Relaxed structures from a DFT study of the gas-phase ligand exchange InH2(CH3) + AlH3 → InH3 + AlH2(CH3)

They can include metastable forms and fragments. Learned potentials proposed many of the starting structures.

A free molecule (1 C, 5 H and 1 In atoms, singlet), relaxed in ωB97X-D3(BJ):
7
pbc="F F F"
In -0.904 0.058 -0.696
C 0.806 -0.049 0.593
H 0.875 0.859 1.213
H 1.744 -0.168 0.033
H 0.7 -0.903 1.282
H -2.466 0.369 -0.023
H -0.755 -0.165 -2.403

The products' complex (1 Al, 1 C, 8 H and 1 In atoms, singlet), relaxed in ωB97X-D3(BJ):
11
pbc="F F F"
In -1.268 -0.213 1.735
C 1.473 0.562 -1.099
H 2.276 -0.129 -1.407
H 1.82 1.094 -0.198
H 1.36 1.308 -1.903
H -2.724 -1.068 1.951
H -0.071 -1.308 0.704
Al -0.196 -0.391 -0.78
H -0.326 0.747 2.783
H -1.012 -1.268 -1.813
H -1.33 0.667 0.027

The reactants' complex (1 Al, 1 C, 8 H and 1 In atoms, singlet), relaxed in ωB97X-D3(BJ):
11
pbc="F F F"
In -0.909 0.372 -0.304
C 0.02 1.755 1.018
H -0.61 1.924 1.903
H 0.177 2.721 0.516
H 0.994 1.365 1.346
H -2.376 0.312 -1.171
H 0.474 -0.332 -1.486
Al 0.658 -1.853 -0.689
H 2.032 -1.841 0.098
H -0.602 -1.419 0.41
H 0.142 -3.004 -1.642
